First-principles data

Calculations on the (0001) surface plane of ordered B$_{2}$Se$_{1.5}$S$_{1.5}$ (space group P$\bar{6}$2c) with r2SCAN+rVV10 yield an ionisation energy of 6.36 eV.
Calculations on the (112) surface of DyPaO4 (space group P42/mmc) with r2SCAN meta-GGA (remark: 4f levels left out) yield an ionisation energy of 6.56 eV.
With r2SCAN meta-GGA, we obtain for the (101) surface plane of CuAl$_{3}$PN$_{5}$ (space group C222$_{1}$) an ionisation energy of 4.49 eV.
With DFT (PBEsol), we obtain for the (201) surface plane of cubic SnWO$_{4}$ an ionisation energy of 6.45 eV.